DFT results

We ran r2SCAN on the O2 interstitial in amorphous InGaZnO4 with a low mass density of 4.75 g cm⁻³ (charge -2, as a peroxide ion, with O bonded to Ga at 1.85 Å, and O bonded to Ga at 2.09 Å, In at 2.14 Å) (remark: a learned potential made the glass; in a larger cell the conduction band may take its electrons) and found that its interatomic distance in the O–O bond is 1.474 Å, its highest local vibrational mode frequency of the defect (harmonic, frozen host) is 887 cm⁻¹ and its average Bader effective charge of the O in question is -0.69 e.